First-principles data

formula & symmetry & theory & CIELAB lightness L* & CIE 1976 a* coordinate & color parameter b* & CIELAB chroma C* \\
\hline
Ca$_2$La$_2$Pt$_3$ & R-3m & DFT (r2SCAN) & 68 & 2 & -5 & 6 \\
LaNiAl$_3$ & Pnma & DFT (r2SCAN) & 79 & -2 & 0.00 & 2 \\
Sr$_2$Ge$_2$Sb & P4/mbm & r2SCAN+rVV10 & 80 & -8 & 8 & 11 \\
Ag$_2$SF & Imma & DFT (r2SCAN) & 63 & 10 & 25 & 27 \\
SrIrSi & Cmce & DFT (r2SCAN) & 70 & 3 & 6 & 7 \\
WRu$_3$ & P6$_3$/mmc & DFT (r2SCAN) & 83 & 0.00 & 0.00 & 0.00 \\
CaMnRuO$_6$ & P312 & r2SCAN+U & 62 & 3 & 9 & 10 \\
Zr$_3$RhPt$_2$In$_2$Al & Amm2 & DFT (r2SCAN) & 78 & -1 & 3 & 4 \\